Computed values

DFT-LDA gives C1 Ge1 Sn1 V1 (R3m, no. 160) an average volume per atom of 17.0 Å3/atom. LAK predicts that the Mg-Pd compound MgPd<sub>3</sub> (Cmmm, no. 65) (remark: doubtful: it includes the strain energy of another functional's geometry) has a formation energy from the elements of -0.38 eV per atom. r2SCAN meta-GGA predicts that InGa (Aem2) (+2.4% uniaxial strain along [001]) has an average volume per atom of 24.3 Å3/atom. DFT (PBEsol) predicts that PdNiSi2 (Pmn21) has a ρ<sub>calc</sub> of 6.929 g cm⁻³, an average nearest-neighbor distance ⟨d<sub>NN</sub>⟩ of 2.334 angstrom, a cell length a of 3.390 angstrom, a unit cell dimension b of 5.366 angstrom, a c-axis length of 5.830 angstrom and an avg. NN distance at the Si site (8 neighbors) of 2.493 angstrom. WC predicts that ordered Hf<sub>0.5</sub>Zr<sub>0.5</sub>N (P4/mmm, no. 123) (-1% biaxial strain parallel to (001)) has a density of states within about 0.2 eV of the Fermi energy of 0.303 states/eV per atom and an average electron speed at the Fermi level of 10.22 10⁵ m/s. HSE06 hybrid DFT gives ordered Mg<sub>0.5</sub>Zn<sub>0.5</sub>S<sub>0.75</sub>Se<sub>0.25</sub> (P3m1, no. 156) a calculated electronic band gap of 3.07 eV. MACE-MPA-0 (machine-learned potential) predicts that In<sub>5</sub>AlP<sub>6</sub> (indium aluminum phosphide) (Cm, no. 8) (-2% uniaxial deformation along [001]) has an average volume per atom of 25.4 Å3/atom. PBE+D3(BJ) gives WSTe (R3m) (at 4 GPa) an average volume per atom of 19.4 Å3/atom.